At the PBEsol on rescaled r2SCAN geometries (VASP) level, interstitial H atom at a coherent twin interface on the (111) plane of cubic Au (gold) [Fm-3m] (remark: not checked against measurements) shows a segregation energy (on the lowest site in the fault, negative if bound) of -0.039 eV.